First-principles data

Q: What does GGA-PBEsol give for the band of the torsion of OH bonded to Ge (one mode per cell) at the reacting site after the step O-H* + HfCl4 → O-HfCl3* + HCl on Ge(100)-(2×1) surface made up of H–Ge–Ge–OH dimers with all OH groups on one side of the row (computational cell 1.3 nm² in area) (remark: not checked against measurements; the product may have lower forms; rough, from few k-points)?
A: The infrared intensity (per cell, summed over both in-plane directions) is 260 km/mol.

Q: What does GGA-PBEsol give for the band of the Si-H stretch of SiH bonded to three Si (one mode per cell) at the reacting site after the step Ge2H6(g) → Ge2H5* + H* (at neighbouring atoms of two dimers in one row (bare Si and bare Si)) on clean 2×1-reconstructed Si(001) surface (computational cell 2.4 nm² in area) (remark: not checked against measurements; the product may have lower forms; rough, from few k-points)?
A: The infrared intensity (per cell, summed over both in-plane directions) is 38 km/mol.

Q: What does GGA-PBEsol give for the band of the O-H stretch of OH bonded to Si (2 modes per cell) at the reacting site before the step O-H* + SiCl4 → O-SiCl3* + HCl on a-SiO₂ with 4.1 surface OH sites per nm² (computational cell 1.5 nm² in area) (remark: not checked against measurements; one small patch, and a learned potential made the glass; rough, from few k-points)?
A: The infrared intensity (per cell, summed over both in-plane directions) is 160 km/mol.

Task: estimate the rev-vdW-DF2 result for the band of the C-H stretch of CH bonded to two C (the higher in wavenumber of 2 such; one mode per cell) at the reacting site after the step O-H* + Hf(MeCp)2Me(OMe) → O-Hf(MeCp)2(OMe)* + CH4 on hydroxyl-covered (0001) face of alpha-Al₂O₃ with 15.3 bridged OH groups/nm² (computational cell 1.4 nm² in area) (remark: not checked against measurements; the product may have lower forms).
Answer: infrared intensity (per cell, field normal to the surface) 1.6 km/mol

Task: estimate the GGA-PBEsol result for the band of the scissor of NH2 bonded to Hf and Si (the lower in wavenumber of 2 such; 2 modes per cell) at the reacting site after the step N-H* + Hf(OMe)4 → N-Hf(OMe)3* + MeOH on (0001) surface of β-Si₃N₄ bearing 6.0 NH₂ and 6.0 NH per square nanometer (computational cell 1.5 nm² in area) (remark: not checked against measurements; the product may have lower forms).
Answer: infrared intensity (per cell, field normal to the surface) 31 km/mol

Task: estimate the GGA-PBEsol result for the band of the scissor of OH2 bonded to Hf (3 modes per cell) on hydroxylated monoclinic HfO2(-111), with 2.3 terminal OH, 2.3 bridging OH and 2.3 H2O per nm² (1.3 nm² cell) (remark: not checked against measurements).
Answer: infrared intensity (per cell, field normal to the surface) 13 km/mol

Q: What does r2SCAN+rVV10 give for the band of the Si-Si stretch of SiH2 bonded to two Si (mixed with the motion of the slab's own bonds; Si-Si stretch of SiH2 bonded to Si; one mode per cell) at the reacting site after the step Si2H6(g) → Si2H5* + H* (at the two atoms of one dimer (bare Si and bare Si)) on clean Si0.75Ge0.25(001)-2×1 (computational cell 2.4 nm² in area) (remark: not checked against measurements; this method's intensities are noisy on Si and Ge, and weak ones by twofold or more; the product may have lower forms)?
A: The infrared intensity (per cell, field normal to the surface) is 0.0 km/mol.

Task: estimate the GGA-PBEsol result for the band of the rock of CH3 bonded to Si (the highest in wavenumber of 3 such; 3 modes per cell) at the reacting site after the step N-H* + SiMe3(NMe2) → N-SiMe3* + HNMe2 on saturated AlN(101̄0) with one Al–NH₂ bond per topmost Al and one N–H bond per topmost N (computational cell 0.9 nm² in area) (remark: not checked against measurements; the product may have lower forms).
Answer: infrared intensity (per cell, field normal to the surface) 13 km/mol